| Formula | Symmetry | Method | MLIP-relaxed volume (no DFT relaxation) [Å3/atom] | MLIP formation energy (MLIP-relaxed structure, no DFT relaxation) [eV atom⁻¹] | ML-potential decomposition energy (negative if stable, structure relaxed by the potential and not by DFT) [meV atom⁻¹] |
|---|---|---|---|---|---|
| Rb3Pt2Ge2Cl | Cmcm | a learned potential, on a structure that the potential relaxed and DFT didn't | 31.33 | -0.746 | 63 |